Q: What does LDA+SOC give for the Ca-La-Ir-Co compound CaLaIrCo (space group Amm2, #38)?
A: The magnetic moment is 0.12 μB/atom.

Task: estimate the DFT (PBEsol) result for RbAu<sub>2</sub>PSe<sub>4</sub> (space group I222, #23).
Answer: computed smallest direct gap 0.798 eV

Task: estimate the DFT (PBEsol) result for CaPdSb (space group P63/mmc) (on the lattice of SrPdSb).
Answer: density of states within about 0.2 eV of the Fermi level 0.826 states/eV per atom

Q: What does SevenNet-0 (machine-learned potential) give for Li<sub>2</sub>SnGeSe<sub>4</sub> (space group Cm, #8) (remark: doubtful: it relaxed to a cell whose proportions differ from the given one's by over 8%)?
A: The lowest optical phonon at the zone centre (negative if imaginary) is 47.61 cm⁻¹.

Q: What does r2SCAN meta-GGA give for tantalum iron boride (TaFeB<sub>2</sub>) (space group Pnma, #62)?
A: The density is 11.26 g/cm³, the mean distance to the nearest neighbour is 2.000 Å, the lattice constant a is 5.336 Å, the lattice constant b is 3.304 Å, the lattice constant c is 8.646 Å and the mean distance from the Ta site to its 14 nearest neighbours is 2.574 Å.

Task: estimate the HSE06 hybrid DFT result for the Sc-Pt-Ag compound ScPtAg<sub>2</sub> (space group P4/mmm, #123).
Answer: bulk modulus 115 GPa

Q: What does HSE06 hybrid DFT give for Cu<sub>2</sub>CdGeS<sub>2</sub>Te<sub>2</sub> (space group C2, #5)?
A: The computed band gap is 0.73 eV.

Task: estimate the r2SCAN meta-GGA result for magnesium manganese oxide (Mg<sub>3</sub>MnO<sub>4</sub>) (space group Cmmm, #65).
Answer: electron effective mass 0.35 m_e

Q: What does optB88-vdW give for Pb<sub>2</sub>AgCuS<sub>2</sub>F<sub>2</sub> (space group P-4m2, #115)?
A: The computed band gap is 1.25 eV.

Task: estimate the DFT-LDA result for Cd2Ta3O8 (space group C2/m).
Answer: volume 12.8 Å³/atom

Q: What does DFT (PBEsol) give for AlAsO4 (space group Cmcm)?
A: The computed band gap is 2.75 eV.

Q: What does SevenNet-0 (machine-learned potential) give for Li3CoC4 (space group Immm)?
A: The volume is 10.0 Å³/atom.

Task: estimate the mBEEF result for Sc2AsSb (space group R-3m) (-0.75% biaxial strain in the (10-10) plane).
Answer: density of states within about 0.2 eV of the Fermi level 0.153 states/eV per atom and mean Fermi velocity 6.730 10⁵ m/s

Task: estimate the TASK result for C6H6S6 (space group P21/c) (at 6 GPa).
Answer: computed band gap 2.71 eV

Q: What does r2SCAN meta-GGA give for the Nb-Rh compound Nb<sub>3</sub>Rh (space group Cmcm, #63)?
A: The density of states within about 0.2 eV of the Fermi level is 0.651 states/eV per atom, the shear modulus (Hill average) is 73.19 GPa, the Young's modulus (Hill average) is 196.3 GPa, the Poisson's ratio (Hill average) is 0.341, the longitudinal speed of sound in a polycrystal is 5.665 km/s and the transverse speed of sound in a polycrystal is 2.783 km/s.

Q: What does r2SCAN+D3(BJ) give for SbAs5S3Se6 (space group Cm) (+1.5% uniaxial strain along [100])?
A: The hole mass (harmonic mean over directions) is 0.364 m_e, the energy relative to the unstrained cell is 0.082 meV/atom and the uniaxial stress, positive in tension is -0.194 GPa.